DFT results

Within r²SCAN, VMnNiGa (F-43m, No. 216) (remark: doubtful: a missing or small moment may come from starting with too little spin, or none) is found to have a mixing enthalpy with respect to Fm-3m VMn2Ga and Fm-3m VNi2Ga of 164.2 meV atom⁻¹.
W_{Si} in elemental silicon-III (1/64 substitution) was studied in r²SCAN+rVV10 (remark: doubtful: the moment doesn't fit the electron count, so bands are partly filled on this k-mesh), where its total spin magnetic moment of the cell equals 1.762 Bohr magnetons and its maximum local spin moment equals 1.023 Bohr magnetons.
Within r²SCAN, Tl_{Cd} in ordered CdSnP0.5As1.5 (C2, No. 5) (1/8 substitution) is found to have a computed ε(lowest unoccupied) − ε(highest occupied) of 0.000 eV.
Co2AgAl3 (P4/mmm, No. 123) was studied in DFT-LDA, where its volume per atom equals 12.4 Å3/atom.
Within PBEsol+D3(BJ), ordered Mg0.4Cd0.6S (R-3m, No. 166) (remark: doubtful: it includes the strain energy of another functional's geometry) is found to have a heat of formation of -1.07 eV per atom.
Neutral V_{Ca} (site 2 of 3) in Ca5AuZn4 (P4/mmm, No. 123) (40-atom cell, chemical potentials of the pure elements) was studied in DFT-LDA (remark: doubtful: it includes the strain energy of another functional's geometry), where its defect formation energy equals 2.01 eV.
The (100) surface of Fr2VOF5 (I4mm) (12.7 Å film) was studied in GGA-PBEsol (remark: doubtful: the cell isn't fully relaxed), where its conduction band minimum below the vacuum level equals 4.71 eV.
Ti6GeSi2 (P31m) was studied in HSE, where its density of states within about 0.4 eV of the Fermi energy equals 0.436 states/eV per atom.
A sheet of Hf2ZrSe6 (C2/m) (2 layers) was studied in PET-OMAD-S+D3(BJ) (machine-learned potential), where its cleavage energy equals 0.77 J m-2.
Within r²SCAN, a (100)-oriented surface of Hf2PdGe2 (P4/mbm, No. 127) (thickness t = 13.1 Å) is found to have an average nearest-neighbor distance ⟨dNN⟩ of 2.597 Å, a slab thickness d between the centres of the outermost atoms of 12.09 Å and a minimum distance between any two atoms of 2.473 Å.
A (10-10)-oriented surface of MgPd3Au3 (P63/m, No. 176) (thickness t = 12.8 Å) was studied in EAM (force field), where its specific surface energy equals 1.38 J m-2.
As_{Se} (site 4 of 4) in ZrSSe (P3m1, No. 156) (25% As-doped) was studied in RS-DDH, where its computed ε(lowest unoccupied) − ε(highest occupied) equals 0.000 eV.
Within PET-OMat-S (machine-learned potential), neutral Ni_{Sn} in UNi4Sn (F-43m, No. 216) (24-atom cell, chemical potentials of the pure elements) is found to have a defect formation energy of -0.79 eV.
Within HSEsol, a (110)-oriented surface of ordered Sn0.4Ge0.2Si0.4 (C2/m, No. 12) (slab thickness 8.2 Å, H-passivated) is found to have a computed minimum vertical band gap of 2.028 eV.
Within HSE, a (10-11)-oriented surface of Sn4Bi2P (R-3m, No. 166) (thickness t = 11.0 Å) is found to have an E_vac − EF of 4.11 eV.
Within HSE, a (010)-oriented surface of Ga3NAsSb (Imm2, No. 44) (thickness t = 9.8 Å) is found to have a density of states within about 0.2 eV of the Fermi energy of 0.120 states/eV per atom.
Within r²SCAN+D3(BJ), neutral V_{Br} (site 2 of 2) in K2SrSnBr6 (R3, No. 146) (30-atom cell, chemical potentials of the pure elements) (remark: doubtful: it includes the strain energy of another functional's geometry) is found to have a defect formation energy of 3.72 eV.
A (110) thin film of NbAu2Ag (thickness ≈ 8 Å, Cu substituted for the outermost Ag) was studied in SOGGA (remark: doubtful), where its density of states within about 0.2 eV of the Fermi energy equals 0.827 states/eV per atom.
Bi_{Sc} in scandium monotelluride (ScTe) (P63/mmc, No. 194) (1/16 substitution) was studied in HSE, where its density of states within about 0.4 eV of the Fermi energy equals 0.496 states/eV per atom.
Within r²SCAN, LuScCF2 (C2/m, No. 12) (remark: doubtful) is found to have a direction-averaged hole mass mh (harmonic mean) of 1.263 m0.
Within r²SCAN, Ga4NbVP2O16 (I-4, No. 82) (remark: doubtful) is found to have a direction-averaged hole mass mh (harmonic mean) of 7.472 m0.
A (110) thin film of Mn2Fe3Co2 (about 11 Å thick, orientation given in the ordered crystal's axes, with platinum in place of the outermost cobalt) was studied in GGA-PBEsol (remark: doubtful: the cells may be in different spin or electronic states, so their differences needn't come from the stated change), where its density of states within about 0.2 eV of the Fermi energy equals 1.218 states/eV per atom and its spin polarisation in the vicinity of the Fermi level equals -11.71 %.
Within DFT-LDA, ScAg2GaS4 (I-4, No. 82) is found to have a computed largest Eg near the Fermi energy of 1.663 eV and a computed ε(lowest unoccupied) − ε(highest occupied) of 1.663 eV.
A neutral Ga vacancy (site 5 of 5) in InGa5PSb5 (P3m1) (36-atom cell, from the pure elements) was studied in r²SCAN, where its defect formation energy equals 2.27 eV.